DFT results

When Sb on Hf's site in HfZrO4 (Pc) (net spin 1 μB at charge 0 and 0 μB at charge -1) is calculated with HISS + one-dimensional multiphonon theory with HSE06 coupling (remark: one charge is never the lowest (negative U); such values missed their lab check badly, and real capture can be far faster), the direct multiphonon-emission cross section for conduction-band electron capture at room temperature, q = 0 is 3.6e-21 cm².
When the C-Cl pair (C_Si–Cl_i) in silicon-I (spin magnetic moments of 1 and 0 μB in charge states 0 and -1, respectively, metastable in charge state -1) is calculated with HSE06 + one-dimensional multiphonon theory (remark: one charge would lose its carrier to a band; such values missed their lab check badly, and real capture can be far faster), the direct multiphonon-emission cross section for conduction-band electron capture at room temperature, q = 0 is 6.4e-16 cm², the direct multiphonon-emission cross section for conduction-band electron capture at 150 K, q = 0 is 8.9e-17 cm², the direct multiphonon-emission cross section for conduction-band electron capture at 450 K, q = 0 is 1.1e-15 cm², the electron trapping coefficient at room temperature via direct multiphonon emission, trap charge state 0 prior to capture is 1.3e-08 cm³/s and the activation energy of the electron capture cross-section near 300 K, charge state 0 is 0.05 eV.
When a Re-on-Al substitution (Re_Al) in w-aluminum nitride (spin magnetic moments of 0 and 1 μB in charge states 0 and -1, respectively, metastable in charge state -1) is calculated with HISS + one-dimensional multiphonon theory with HSE06 coupling (remark: from an extrapolated curve; such values missed their lab check badly, and real capture can be far faster), the direct multiphonon-emission cross section for conduction-band electron capture at room temperature, q = 0 is 4.6e-17 cm².
When the Si-H pair (Si_N–H_i) in β-silicon nitride (#176) (at the N site with 3 Si neighbors (average distance 1.74 Å), spin moment 1 μB in the -1 charge state and 0 μB in the -2 charge state, with the -1 charge state in a metastable structure) is calculated with r2SCAN + one-dimensional multiphonon theory with HSE06 coupling (remark: one charge is never the lowest (negative U); the pair isn't bound at some charges; depends on where the coupling is taken; such values missed their lab check badly, and real capture can be far faster), the direct multiphonon-emission cross section for conduction-band electron capture at room temperature, q = -1 is 7.9e-19 cm².
We ran HISS + one-dimensional multiphonon theory with HSE06 coupling on a Cl-on-P substitution (Cl_P) in cubic gallium phosphide (M_tot = 0 μ_B at q = +2, M_tot = 1 μ_B at q = +1) (remark: one charge is never the lowest (negative U); other routes probably dominate; such values missed their lab check badly, and real capture can be far faster) and found that its direct multiphonon-emission cross section for conduction-band electron capture at room temperature, q = +2 is 1.2e-22 cm².
When the Zr-O pair (Zr_Si–O_i) in alpha-quartz silica (#154) (M_tot = 0 μ_B at q = 0, M_tot = 1 μ_B at q = -1) is calculated with r2SCAN + one-dimensional multiphonon theory with HSE06 coupling (remark: a lower electronic state was found; from an extrapolated curve; such values missed their lab check badly, and real capture can be far faster), the direct multiphonon-emission cross section for conduction-band electron capture at room temperature, q = 0 is 4.9e-16 cm².
When the P-vacancy pair (P_C–Va_C) in 4H-silicon carbide (both on k sites of C, spin moment 0 μB in charge state +3 and 1 μB in charge state +2) is calculated with r2SCAN + one-dimensional multiphonon theory with HSE06 coupling (remark: the pair isn't bound at some charges; the repulsion is overstated; such values missed their lab check badly, and real capture can be far faster), the σp(T = 300 K) for direct multiphonon capture of a hole at a defect of charge +2 is 2.9e-19 cm².
We ran HISS + one-dimensional multiphonon theory with HSE06 coupling on a vacancy of O in theta-Al2O3 (C2/m) (on the O site with 3 Al neighbours at a mean 1.83 Å, net spin 1 μB at charge +1 and 0 μB at charge 0, in a metastable form at charge 0) (remark: one charge is never the lowest (negative U); such values missed their lab check badly, and real capture can be far faster) and found that its σp(T = 300 K) for direct multiphonon capture of a hole at a defect of charge 0 is 3.7e-22 cm².